DFT-PBEsol predicts that MgCd2CoO4 in Cm has a volume of 13.7 Å³ per atom.
PET-OMat-S (machine-learned potential) gives Tl2Cu2Cl3Br3 in Cm a volume of 28.1 Å³ per atom.
PET-OMAD-S (machine-learned potential) predicts that MoGaAs in I4mm (ε_biax = -0.8% in the (110) plane) has an energy relative to the unstrained cell of 2.485 meV/atom and a mean in-plane stress, positive in tension of -3.363 GPa.
DFT-PBEsol predicts that ScGaO3 in P63/mmc (biaxially strained by +2% in the (0001) plane, cell otherwise fixed) (remark: doubtful) has an energy relative to the unstrained cell of 11.25 meV/atom.